* Mg-Co-Ga compound MgCo₅Ga₄ [P4/mmm], (110) facet, 6.1 Å thin film: HSE06 magnetic moment 0.71 μB per atom
* Fe5B2 [Cmmm]: SOGGA magnetic moment 1.53 μB per atom
* Ti-V-Rh-Ga compound TiVRhGa [F4̄3m], (110) facet, 10.8 Å thin film: r2SCAN+D3(BJ)-ATM magnetic moment 0.75 μB per atom
* Mn-Fe-Ni compound MnFe₂Ni₂ [R3̄m], (0001) facet, 8.0 Å thin film: BEEF-vdW magnetic moment 2.08 μB per atom
* Ti₂WCo₃Ge₃ (titanium tungsten cobalt germanide) [Amm2]: LDA magnetic moment 0.00 μB per atom
* Zr-Ta-Fe compound Zr₂TaFe, (110) film, ~9 Å thick: HSE06 (remark: doubtful) magnetic moment 0.19 μB per atom
* HfTiSi (hafnium titanium silicide), (101) film, thickness t ≈ 10 Å (ordered-cell indices), V substitution at the outermost Ti sites: r2SCAN (remark: doubtful) magnetic moment 0.25 μB per atom
* ScUCu4Si4 [Imma]: PBEsol magnetic moment 0.19 μB per atom
* Co-Pd-Ni compound Co₂PdNi [I4̄m2]: HSE06 (remark: doubtful: the cells may be in different spin or electronic states, so their differences needn't come from the stated change) magnetic moment 1.34 μB per atom
* Mn2Co [I41/amd], (001) surface, 20.8 Å film: PBEsol (remark: not the ground state; doubtful) magnetic moment 0.24 μB per atom
* BaCo₆As₄ (barium cobalt arsenide) [I4/mmm], (101) facet, 7.4 Å thin film: PBEsol magnetic moment 0.19 μB per atom
* HfMoWO₉ (hafnium molybdenum tungsten oxide) [P4mm]: HISS magnetic moment 0.17 μB per atom
* Co2AuCuN [P4/mmm]: LDA magnetic moment 0.40 μB per atom
* Ti-Cr-Ga compound Ti₆CrGa₅ [Immm], (001) facet, 6.0 Å thin film: LDA (remark: doubtful) magnetic moment 0.04 μB per atom
* ErSeI [Pmmn], sheet, 2 layers: r2SCAN+D3(BJ) (remark: not the ground state) magnetic moment 1.00 μB per atom
* D019 MoCo3 [P63/mmc]: PBEsol magnetic moment 0.19 μB per atom